First-principles data

| crystal | symmetry | case | functional | remark | formation energy per atom [eV atom⁻¹] |
|---|---|---|---|---|---|
| Ni3RuTaTi | R3m, no. 160 | - | GGA-PBEsol | - | -0.3 |
| Au2CuNi2PdSn4 | P3m1, no. 156 | (1+1) SL | optPBE-vdW | doubtful: it includes the strain energy of another functional's geometry | -0.1 |